Calculated properties

Calculations on interstitial Ta in zinc-blende GaAs [F-43m] (charge +1, spin 1, about C3v symmetry, nucleus: As with 4 Ga at 2.38 to 2.46 Å, 5.08 Å from the atom with the most spin, mean of 3 alike) with r2SCAN on HSE06 geometries (remark: the isotropic part lacks core polarization; in a test radical the isotropic part was over 25% off the all-electron value) yield an isotropic hyperfine coupling to arsenic-75 of 24.3 MHz and a ⁷⁵As anisotropic HFCC (A∥ − A_iso)/2 of 1.33 MHz.